DFT results

Calculations on gaseous MoFCl4 with PBE0-D3(BJ) yield a coordination bond length Mo-F, central atom to ligand of 1.805 Å, a shortest Mo–Cl bond distance between the central atom and a ligand of 2.216 Å, a max. Mo-Cl bond length (central atom to ligand) of 2.291 Å, an intrinsic atomic orbital partial charge on the central molybdenum of 1.41 e and a q(Mo) of the central atom from Bader analysis of 2.27 e. Calculations on a substitutional gold impurity at the gallium site (AuGa) in InGaZnO4 (P2/m, No. 10) (with its cations ordered, in its lowest form at each charge) with DFT-HSE06 (remark: the supercell may bias an open shell's anisotropy; not checked against measurements) yield a change in charged-state formation energy at E_F = VBM, q = +1, hydrostatic ΔV/V = -1.5% of 154 meV, a change in charged-state formation energy at E_F = VBM, q = +1, hydrostatic ΔV/V = +1.5% of -154 meV, an E_form(ε_biax = -2%) − E_form(ε_biax = 0), (001) plane, q = +1, E_F = E_V of 126 meV, an E_form(ε_biax = +2%) − E_form(ε_biax = 0), (001) plane, q = +1, E_F = E_V of -107 meV, a formation energy change ΔE_form at the VBM for defect charge +1 (uniaxial stress ∥ [100], -1% strain) of -28 meV and a formation energy change ΔE_form at the VBM for defect charge +1 (uniaxial stress ∥ [100], +1% strain) of 26 meV.